Simulation summary

[transition-state theory on optB88-vdW//r²SCAN+rVV10] methylated amorphous SiO2 with 2.8 Si-CH3/nm² and 1.4 OH/nm² (model of SiOCH), reaction O-H* + Ru(acac)3 → O-Ru(acac)2* + Hacac (Ru(acac)3 = tris(acetylacetonato)ruthenium) at a full inhibitor layer of acetic acid (bound by AcOH + OH* → C2H3O2* + H2O; 0.7 per nm²), 1.45 nm² cell, gas at 10 Pa (remark: not checked against measurements; one patch of a glass that a learned potential made; the slab may have a lower form; with estimated vibrations): log10 k_des (k_des in s⁻¹) for the gaseous product at 250 °C = 6.1
[transition-state theory on optB88-vdW//r²SCAN+rVV10] pristine (100) surface of TiN, tricarbonyl(trimethylenemethane)ruthenium adsorbed on a full inhibitor layer of iodoethane (bound by EtI → C2H5* + I*; 1.7 per nm²), 1.78 nm² cell, gas at 10 Pa (remark: not checked against measurements; its electronic state is in doubt; with estimated vibrations): log10 of the equilibrium fractional coverage by the intact molecule at 250 °C, ignoring reactions = -2.0